DFT results

- (110) Ba2YMoO6 surface (Fm-3m), 5.9 Å thick: BEEF-vdW (remark: doubtful: it includes the strain energy of another functional's geometry) E_surf 1.20 J/m2
- CuIn (P6_3/mmc), Sn atom occupying an In lattice site (Sn_In), sublattice concentration 1/12: N12 (remark: doubtful: it includes the strain energy of another functional's geometry) substitution energy -0.14 eV
- In4Bi3SbS8 (R-3m): AM05 electronic DOS in a window of about ±0.4 eV centered on the Fermi energy 0.163 states/eV per atom
- Hf2Zr3N4 (P-3m1), (10-10) surface, 5.6 Å film: r2SCAN meta-GGA computed bandgap energy 0.00 eV
- ZnN6 (C2), Cl atom occupying a Zn lattice site (Cl_Zn), dopant: Cl, 12.5%: DFT (PBEsol) net magnetic moment of the simulation cell (spin only) 1 Bohr magnetons, highest spin magnetic moment among all atomic sites 0.109 Bohr magnetons
- MnFe2CoNi2 (P4mm): DFT (PBEsol) net magnetic moment μ 1.11 μB/atom
- TiVSn (I4/mmm): DFT-LDA (remark: doubtful: it includes the strain energy of another functional's geometry) formation energy per atom -0.18 eV/atom
- Sc2Co2Si (Immm), (100) surface, 3.8 Å film: MACE-MPA-0 (machine-learned potential) E_surf 1.62 J/m2